hexagonal GaTe (space group P63/mmc), Ir substituting for Te, 1 in 16 | r2SCAN (remark: doubtful: it includes the strain energy of another functional's geometry) | substitution energy E_sub 3.17 eV
VCoSi (space group Pnma) | r2SCAN | DOS near E_F (about ±0.4 eV) 0.622 states/eV per atom
Cd₄HgS₄Se (space group Cm), neutral sulfur monovacancy (V_S) (site 2 of 4), 30-site supercell, all Δμ = 0 relative to the elemental phases | SG4 | E_f 2.58 eV
Au2In6Sn (space group P-3m1) | r2SCAN | length of lattice vector a 4.674 Å | c 12.24 Å | volumetric mass density 8.612 g cm⁻³ | average nearest-neighbour interatomic distance 2.861 Å | shortest nearest-neighbor distance 2.830 Å
chalcopyrite-type ZnSiP₂, substitutional nickel on the zinc site (Ni_Zn), 1 out of 8 | AM05 (remark: doubtful: it includes the strain energy of another functional's geometry) | substitution energy E_sub 0.80 eV
(112̄0)-oriented Ti₄SnC₂Se surface (space group P6̄m2), 4.8 Å slab | r2SCAN | average nearest-neighbour interatomic distance 2.216 Å | film thickness measured between the outermost atomic centers 4.378 Å | shortest nearest-neighbor distance 2.010 Å
LuScMn4C4 (space group F222) | HSE06 | enthalpy of formation 0.38 eV per atom
CaLaN4 (space group C2), neutral H interstitial, 24-atom cell, from the pure elements | r²SCAN-L (remark: doubtful: it includes the strain energy of another functional's geometry) | E_f 0.61 eV
YIr₄Ga₆, slab cut parallel to the (001) plane, around 9 Å in thickness, indices relative to the ordered structure's axes, outermost Ga exchanged for Cd | vdW-DF2 | E_vac − E_F 3.94 eV
MgZnSe2 (space group Pmc21), (010) surface, 14.2 Å film | PBEsol+D3 (remark: doubtful: it includes the strain energy of another functional's geometry) | surface energy per unit area 0.60 J/m^2
PdAsO4 (space group I41md), (110) surface, 6.9 Å film | HSEsol (remark: doubtful: it includes the strain energy of another functional's geometry) | surface energy per unit area 0.32 J/m^2
Sc3Se (space group Pnma), neutral Se vacancy, 32-atom cell, Se-rich | LDA (remark: doubtful: it includes the strain energy of another functional's geometry) | E_f 4.70 eV
YCu4Ga8 (space group C2/m), neutral C interstitial, 26-atom cell | r²SCAN+D3(BJ) | DOS near E_F (about ±0.4 eV) 0.247 states/eV per atom
CrI3 (space group P-31m), neutral Cr vacancy, 24-atom cell | r²SCAN+D3(BJ) | cell spin magnetic moment 12 μ_B | largest on-site spin moment 3.149 μ_B
TaIrRhCo (space group P-1) | PBEsol | volume 13.6 Å^3/atom
Ge₄Si₃ (space group Cm) | r²SCAN-L | calculated largest E_g near the Fermi energy 0.754 eV | calculated electronic gap between occupied and empty levels 0.754 eV
In₈N₃As₅ (space group I4̄m2), neutral arsenic monovacancy (V_As) (site 1 of 2), 32-site supercell, all Δμ = 0 relative to the elemental phases | AM05 (remark: doubtful: it includes the strain energy of another functional's geometry) | E_f 1.17 eV
Mg₂CdZn₅O₈ (space group R3m) | HSE06 | calculated largest E_g near the Fermi energy 1.813 eV | calculated electronic gap between occupied and empty levels 1.813 eV
InAlNSb (space group P3m1), neutral indium monovacancy (V_In), 36-atom supercell | PBEsol | DOS near E_F (about ±0.4 eV) 0.202 states/eV per atom
CsMnBiCl₆ (space group P312) | PBEsol | magnetic moment per atom 0.56 μB/atom
Rb₃KGa₄H₄ (space group Pm) | r2SCAN (remark: doubtful) | average nearest-neighbour interatomic distance 2.069 Å
La₃Al₂I₂ (space group P1̄), substitutional silicon on the aluminum site (Si_Al) (3-fold site), 1 out of 8 | r2SCAN | DOS near E_F (about ±0.4 eV) 0.601 states/eV per atom
ScPtIn₂ (space group Cmcm) | PBEsol | θ_D from elastic constants 223.6 K
cubic inverse perovskite Ca₃GeO, substitutional carbon on the oxygen site (C_O), 1 out of 8 | r2SCAN (remark: doubtful: the moment doesn't fit the electron count, so bands are partly filled on this k-mesh) | cell spin magnetic moment 1.25 μ_B | largest on-site spin moment 0.217 μ_B